## Sr₂GaSbO₆ (P2₁/c)
r2SCAN shifted to the HSE06 gap results
refractive index along the b axis at 589 nm: 1.96
n (λ = 589 nm, E nearly ⊥ ab): 1.96
n (λ = 589 nm, E at 8° to a): 1.97